Calculated properties

1. free-standing (100) slab of antipolar orthorhombic (Pbca) Hf0.5Zr0.5O2 with 6 cation layers, top and bottom each with 2 extra O as peroxide per 27 Å² cell, alternating atomic layers of Hf and Zr, (hkl) in the 10.0 × 5.2 × 5.1 Å setting: LDA on r2SCAN+rVV10 geometries (remark: not checked against measurements) surface energy (mean of both faces, relative to the crystal and free O2 at 0 K) 1.8 J/m², energy relative to the bulk monoclinic (P21/c) phase and free O2 at 0 K 515.9 meV per cation, energy of the crystal that it was cut from relative to the bulk monoclinic (P21/c) phase 26.8 meV per cation, magnitude of the difference between its faces' vacuum levels 0.01 eV